Simulation summary

We ran PBEsol on CdZn5S5Se [P3m1] and found that its mean electron mass is 0.15 m_e.

We ran HISS+SOC on trigonal Cs2NaO9Ta3 [P-3m1] and found that its mean electron mass is 0.42 m_e.

When SrCaO2 [I41/amd] is calculated with SOGGA11, the mean electron mass is 0.58 m_e.

When monoclinic BiNa2O4Y [P2/m] is calculated with OFR2, the mean electron mass is 0.46 m_e.

When tetragonal CaF4Rb2 [I4/mmm] is calculated with AK13 (remark: doubtful), the mean electron mass is 2.42 m_e.

We ran MGGAC on KInS2 [P3m1] and found that its mean electron mass is 0.28 m_e.

We ran optPBE-vdW on triclinic Au4Mg2S5Se3 [P1] and found that its mean electron mass is 1.07 m_e.

When monoclinic Ag2C3CuN3SSe2 [Cm] is calculated with r²SCAN, the mean electron mass is 0.53 m_e.

We ran AM05 on LiCd2InTe4 [I-42m] and found that its mean electron mass is 0.12 m_e.

When NaCaHgSb [F-43m] is calculated with WC, the mean electron mass is 0.16 m_e.

We ran WC on trigonal CdMg3O4 [P3m1] and found that its mean electron mass is 0.29 m_e.

When trigonal CaF6NaSc [P3] is calculated with LDA (remark: doubtful), the mean electron mass is 4.92 m_e.

When rhombohedral Ca2OS [R-3m] is calculated with MS1, the mean electron mass is 0.51 m_e.

When monoclinic B2Lu2O4SSe [Cm] is calculated with AK13, the mean electron mass is 1.19 m_e.

When orthorhombic MgO4SnZn [Imma] is calculated with PBEsol, the mean electron mass is 0.25 m_e.

We ran r²SCAN on tetragonal F4HgSr [P4/nmm] (2 + 2 superlattice) and found that its mean electron mass is 0.58 m_e.

When tetragonal Cu2GaInS4 [I-42m] is calculated with r²SCAN+SOC, the mean electron mass is 0.13 m_e.

We ran PBEsol on rhombohedral CdHfN2 [R-3m] and found that its mean electron mass is 0.39 m_e.

We ran mBEEF on monoclinic CaK4Se2SnTe2 [Pm] and found that its mean electron mass is 0.84 m_e.

We ran LDA on trigonal PbPtS6Zr [P3m1] (remark: doubtful: the gap is so narrow that the bands may be inverted) and found that its mean electron mass is 0.52 m_e.

When Sr4SnSe5 [R-3m] is calculated with LDA, the mean electron mass is 0.28 m_e.

We ran HISS on trigonal Al5As3Bi3In [P3m1] and found that its mean electron mass is 0.08 m_e.

We ran mBEEF on CsLiPdO2 [C2/m] and found that its mean electron mass is 0.63 m_e.

When trigonal AsBaO6Sb [P312] is calculated with TPSS, the mean electron mass is 0.46 m_e.

When trigonal Ge2SrTe3 [P-3m1] is calculated with rev-vdW-DF2, the mean electron mass is 0.13 m_e.

When orthorhombic AgF3Na2 [Immm] is calculated with r²SCAN+SOC, the mean electron mass is 0.56 m_e.

When monoclinic HgMgSeTe3Zn2 [Pm] is calculated with r²SCAN+D4+SOC, the mean electron mass is 0.12 m_e.

When trigonal HgS3SeZn3 [P3m1] is calculated with r²SCAN, the mean electron mass is 0.14 m_e.

When AlSiTe3 [C2/m] is calculated with LDA, the mean electron mass is 0.41 m_e.

When rhombohedral InLuSe2 [R3m] is calculated with rVV10, the mean electron mass is 0.41 m_e.

We ran PBEsol on rhombohedral Cl6GaLuRb2 [R-3] and found that its mean electron mass is 0.77 m_e.

We ran HSE06 on orthorhombic C5Si4Ti [Imm2] and found that its mean electron mass is 0.37 m_e.